First-principles data

With r2SCAN + Landauer transport, we obtain for Cu solutes at the coherent Σ3 (112) twin, tilt axis [11̄0], in bcc W (occupying W lattice sites, 2.71 solutes per nm²) (remark: this method missed its lab check on pure metals' clean boundaries; may not be converged) an additional specific resistance due to the solute of 0.268 fΩ m², a specific resistance of 1.26 fΩ m², an electron reflection coefficient R (mean) of 51.4 % and a ballistic Landauer conductance per unit area of 0.4070 ×10¹⁵ S/m².

Calculations on Ti at the Σ3 (112) symmetric tilt boundary with a [11̄0] tilt axis in fcc iridium (occupying Ir lattice sites, 5.52 solutes per nm²) with r2SCAN + Landauer transport (remark: this method missed its lab check on pure metals' clean boundaries; the solute hardly binds there; the solute's site lies off the boundary plane; may not be converged) yield an additional specific resistance due to the solute of 0.37 fΩ m², a specific resistance of 0.945 fΩ m², an electron reflection coefficient R (mean) of 65.4 % and a ballistic Landauer conductance per unit area of 0.6917 ×10¹⁵ S/m².

With PBEsol + Landauer transport, we obtain for magnesium substituted for silicon at the (011) twin boundary in MnP-structured NiSi (1.51 solutes per nm² of boundary) (remark: the same calculation in r2SCAN missed its lab check on pure metals' clean boundaries; the solute hardly binds there; the solute's site lies off the boundary plane; may not be converged) an additional specific resistance due to the solute of 0.36 fΩ m², a specific resistance of 2.14 fΩ m², an electron reflection coefficient R (mean) of 55.0 % and a ballistic Landauer conductance per unit area of 0.2566 ×10¹⁵ S/m².

With LAK + Landauer transport, we obtain for Ni solutes at the symmetric Σ11 (332)[11̄0] tilt boundary in fcc Cu (occupying Cu lattice sites, 3.34 solutes per nm²) (remark: the same calculation in r2SCAN missed its lab check on pure metals' clean boundaries; the solute hardly binds there; the solute's site lies off the boundary plane; may not be converged) an additional specific resistance due to the solute of 0.037 fΩ m², a specific resistance of 0.224 fΩ m², an electron reflection coefficient R (mean) of 20.1 % and a ballistic Landauer conductance per unit area of 0.8963 ×10¹⁵ S/m².

With LAK + Landauer transport, we obtain for RuAl (CsCl structure) Σ3 (111)[11̄0] STGB containing Sn substituted for Al (6.49 solutes per nm² of boundary) (remark: the same calculation in r2SCAN missed its lab check on pure metals' clean boundaries; may not be converged) an additional specific resistance due to the solute of -0.5 fΩ m², a specific resistance of 1.03 fΩ m², an electron reflection coefficient R (mean) of 58.9 % and a ballistic Landauer conductance per unit area of 0.5701 ×10¹⁵ S/m².

Calculations on Ru_Sc at the Σ3 (112)[11̄0] STGB in L1₂ Al₃Sc (1.22 solutes per nm² of boundary) with LAK + Landauer transport (remark: the same calculation in r2SCAN missed its lab check on pure metals' clean boundaries; may not be converged) yield an additional specific resistance due to the solute of 0.23 fΩ m², a specific resistance of 2.00 fΩ m², an electron reflection coefficient R (mean) of 52.9 % and a ballistic Landauer conductance per unit area of 0.2643 ×10¹⁵ S/m².

Calculations on Mo substituting for Al at the Σ5 (310)[001] symmetric tilt grain boundary in θ-CuAl2 (2.2 solutes per nm² of boundary) with LAK + Landauer transport (remark: the same calculation in r2SCAN missed its lab check on pure metals' clean boundaries; may include another fault beside the boundary; may not be converged) yield an additional specific resistance due to the solute of 0.497 fΩ m², a specific resistance of 1.02 fΩ m², an electron reflection coefficient R (mean) of 48.1 % and a ballistic Landauer conductance per unit area of 0.4712 ×10¹⁵ S/m².

Calculations on the C-doped Σ3 (111)[11̄0] coherent twin grain boundary of fcc Rh (interstitial solute, 1.33×10¹⁴ atoms/cm²) with PBEsol + Landauer transport (remark: the same calculation in r2SCAN missed its lab check on pure metals' clean boundaries; the solute hardly binds there; the solute's site lies off the boundary plane; may not be converged) yield an additional specific resistance due to the solute of 0.0307 fΩ m², a specific resistance of 0.109 fΩ m², an electron reflection coefficient R (mean) of 19.3 % and a ballistic Landauer conductance per unit area of 1.775 ×10¹⁵ S/m².